Computed values

Task: estimate the r2SCAN meta-GGA result for FeNi$_2$ in Cmcm, no. 63.
Answer: L* value 84, a* value -2, b* coordinate in CIELAB colour space 0.00 and CIELAB chroma 2

Task: estimate the r2SCAN meta-GGA result for K$_3$PrDy$_2$O$_6$ in C2/m, no. 12.
Answer: energy separation between the two highest valence bands 0.00 eV

Task: estimate the r2SCAN+rVV10 result for PbF$_4$ in I4/mmm, no. 139.
Answer: Pb 6s orbital occupancy per atom 0.8, centroid of the occupied Pb 6s PDOS (E$_{VBM}$ = 0) -5.89 eV, Pb 6p orbital occupancy per atom 0.6, centroid of the occupied Pb 6p PDOS (E$_{VBM}$ = 0) -2.66 eV, F 2p orbital occupancy per atom 5.5 and centroid of the occupied F 2p PDOS (E$_{VBM}$ = 0) -1.18 eV

Q: What does r2SCAN+rVV10 give for AsN in Cm, no. 8?
A: The V/N is 23.6 Å³/atom.